clean amorphous HfO<sub>2</sub>, reaction [C6H6N]* + Ru(tmm)(CO)3 → [C6H6N]Ru(tmm)(CO)2* + CO (Ru(tmm)(CO)3 = tricarbonyl(trimethylenemethane)ruthenium) at a full inhibitor layer of aniline (bound by aniline → C6H6N* + H*; 1.7 per nm²), 1.19 nm² cell, gas at 10 Pa / transition-state theory on r2SCAN+rVV10 (remark: not checked against measurements; an unconfirmed saddle; one patch of a glass that a learned potential made; with estimated vibrations) / log10 of the site-normalised net rate (s⁻¹) at 150 °C, parallel reactions not considered -19.4 / log10 of the site-normalised net rate (s⁻¹) at 250 °C, parallel reactions not considered -15.9 / log10 of the site-normalised net rate (s⁻¹) at 350 °C, parallel reactions not considered -13.5